compound & symmetry & functional & result \\
\hline
Ba1 Mg3 S4 & #194 & DFT-r2SCAN & static dielectric constant 16.0 \\
SbGaO2S & P4mm & DFT (LDA) & electron band mass 0.30 m_0 \\